r2SCAN+U+rVV10 predicts that FeSr2O3Br (#129) has a shortest Fe–O distance of 1.89 Å, a shortest Sr–O distance of 2.43 Å and a shortest Sr–Br distance of 3.11 Å. r2SCAN meta-GGA predicts that RuMnAs (#189) has a shortest Ru–As distance of 2.46 Å and a shortest Mn–As distance of 2.63 Å. r2SCAN meta-GGA predicts that Ca2LaSbO6 (P21/c) has a shortest Sb–O distance of 1.98 Å, a shortest Ca–O distance of 2.33 Å and a shortest La–O distance of 2.33 Å. r2SCAN meta-GGA predicts that InGd3O6 (#148) has a shortest In–O distance of 2.17 Å and a shortest Gd–O distance of 2.25 Å. r2SCAN+U predicts that NaUO3 (Pnma) has a shortest U–O distance of 2.15 Å and a shortest Na–O distance of 2.38 Å. r2SCAN meta-GGA predicts that perovskite cesium cadmium fluoride has a shortest Cd–F distance of 2.24 Å and a shortest Cs–F distance of 3.16 Å. r2SCAN meta-GGA predicts that MgGaON (Pca21) has a shortest Ga–N distance of 1.92 Å, a shortest Ga–O distance of 1.96 Å and a shortest Mg–O distance of 1.99 Å. r2SCAN meta-GGA gives BiGaGeO5 (C2/c) a shortest Ge–O distance of 1.74 Å, a shortest Ga–O distance of 1.88 Å and a shortest Bi–O distance of 2.16 Å. r2SCAN+U predicts that krausite (KFe(SO4)2·H2O) has a shortest H–O distance of 0.98 Å, a shortest S–O distance of 1.45 Å, a shortest Fe–O distance of 1.97 Å and a shortest K–O distance of 2.79 Å. r2SCAN meta-GGA predicts that Lu2Ba2O5 (#123) has a shortest Lu–O distance of 2.05 Å and a shortest Ba–O distance of 2.79 Å. r2SCAN+U predicts that orthorhombic VSr2O4 has a shortest V–O distance of 1.76 Å and a shortest Sr–O distance of 2.46 Å. r2SCAN meta-GGA predicts that Zn6Hf6O (#227) has a shortest Hf–O distance of 2.30 Å and a closest Zn–Zn contact distance of 2.56 Å. r2SCAN+rVV10 predicts that AgYSrTe3 (#63) has a shortest Ag–Te distance of 2.77 Å, a shortest Y–Te distance of 3.10 Å and a shortest Sr–Te distance of 3.33 Å. r2SCAN+rVV10 predicts that Ba3Si2P4 (C2/c) has a shortest Si–P distance of 2.24 Å and a shortest Ba–P distance of 3.18 Å. r2SCAN+rVV10 gives Ag2HgSiTe2Se2 (Fmm2) a shortest Si–Se distance of 2.29 Å, a shortest Si–Te distance of 2.53 Å, a shortest Ag–Se distance of 2.61 Å and a shortest Hg–Te distance of 2.78 Å. r2SCAN+rVV10 predicts that CdAg2SiTe3Se (#8) has a shortest Si–Se distance of 2.30 Å, a shortest Si–Te distance of 2.52 Å, a shortest Ag–Se distance of 2.62 Å and a shortest Cd–Se distance of 2.74 Å. r2SCAN meta-GGA gives WMg3N3 (#63) a shortest W–N distance of 1.95 Å and a shortest Mg–N distance of 2.11 Å. r2SCAN+rVV10 predicts that CH4LiN3 (lithium guanidinate) (#14) has a shortest N–H distance of 1.02 Å, a shortest C–N distance of 1.33 Å and a shortest Li–N distance of 2.04 Å. r2SCAN+U predicts that CoMgSr3O6 (#15) has a shortest Co–O distance of 1.90 Å, a shortest Mg–O distance of 2.12 Å and a shortest Sr–O distance of 2.50 Å. r2SCAN meta-GGA gives CuPd7 (#225) a shortest Pd–Cu distance of 2.74 Å and a closest Pd–Pd contact distance of 2.74 Å. r2SCAN meta-GGA predicts that CoSbS (cobalt antimony sulfide) (#198) has a shortest Co–S distance of 2.34 Å and a shortest Sb–S distance of 2.51 Å. r2SCAN meta-GGA gives BaBiO(BO3) (Pnma) a shortest B–O distance of 1.37 Å, a shortest Bi–O distance of 2.00 Å and a shortest Ba–O distance of 2.70 Å. r2SCAN meta-GGA gives SmBa2SbO6 (#225) a shortest Sb–O distance of 1.99 Å, a shortest Sm–O distance of 2.28 Å and a shortest Ba–O distance of 3.02 Å. r2SCAN meta-GGA gives Pr2Ti2O5S2 (I4/mmm) a shortest Ti–O distance of 1.79 Å, a shortest Pr–O distance of 2.53 Å and a shortest Pr–S distance of 2.87 Å.